Calculated properties

orthorhombic GaCo2Gd6 in #71 was studied in DFT (r2SCAN), where its states at the Fermi level equals 0.55 per eV per atom.

Within r2SCAN+rVV10, tetragonal Bi2GaCa in #123 is found to have a states at the Fermi level of 0.36 per eV per atom.

Within r2SCAN+rVV10, monoclinic CrCe2Cs2Se6 in #12 is found to have a states at the Fermi level of 0.96 per eV per atom.

tetragonal CrV2B2 in #127 was studied in DFT (r2SCAN), where its states at the Fermi level equals 0.27 per eV per atom.

Ba2AcPaN4 in P2/m was studied in DFT (r2SCAN), where its states at the Fermi level equals 0.056 per eV per atom.

Within DFT (r2SCAN), tetragonal Pd3IrCa2Si4 in #115 is found to have a states at the Fermi level of 0.35 per eV per atom.

Within DFT (r2SCAN), tetragonal ZnPt3La2P4 in #115 is found to have a states at the Fermi level of 0.21 per eV per atom.

Within DFT (r2SCAN), rhombohedral Cr7Mo6 in #166 is found to have a states at the Fermi level of 1.05 per eV per atom.

tetragonal Pd2HfLa in #123 was studied in DFT (r2SCAN), where its states at the Fermi level equals 0.73 per eV per atom.

monoclinic ZnCu11Y in #12 was studied in DFT (r2SCAN), where its states at the Fermi level equals 0.32 per eV per atom.

orthorhombic Sn4GaTe5 in #71 was studied in r2SCAN+rVV10, where its states at the Fermi level equals 0.34 per eV per atom.

tetragonal Nb2B in #140 was studied in DFT (r2SCAN), where its states at the Fermi level equals 0.54 per eV per atom.

rhombohedral SnPd4MgSc2 in #166 was studied in DFT (r2SCAN), where its states at the Fermi level equals 0.37 per eV per atom.

Within DFT (r2SCAN), monoclinic Rh2BiSe2 in #11 is found to have a states at the Fermi level of 0.50 per eV per atom.

hexagonal ZnNi3Si2 in #191 was studied in DFT (r2SCAN), where its states at the Fermi level equals 0.48 per eV per atom.

tetragonal Ga16Rh3Y4 in #123 was studied in DFT (r2SCAN), where its states at the Fermi level equals 0.16 per eV per atom.

monoclinic VLaN2 in #5 was studied in DFT (r2SCAN), where its states at the Fermi level equals 0.24 per eV per atom.

Within DFT (r2SCAN), tetragonal PdRhSrSb2 in #129 is found to have a states at the Fermi level of 0.55 per eV per atom.

tetragonal InPd14Nb in #123 was studied in DFT (r2SCAN), where its states at the Fermi level equals 0.86 per eV per atom.

tetragonal Pd2LaGeSi in #107 was studied in DFT (r2SCAN), where its states at the Fermi level equals 0.50 per eV per atom.

Within DFT (r2SCAN), hexagonal ZnCuTi4C2 in #187 is found to have a states at the Fermi level of 0.56 per eV per atom.

orthorhombic Zn5AuZr6 in #71 was studied in DFT (r2SCAN), where its states at the Fermi level equals 0.64 per eV per atom.

Within DFT (r2SCAN), cubic IrRh6Sc in #225 is found to have a states at the Fermi level of 0.78 per eV per atom.

orthorhombic RhNi5Fe2 in #55 was studied in DFT (r2SCAN), where its states at the Fermi level equals 0.43 per eV per atom.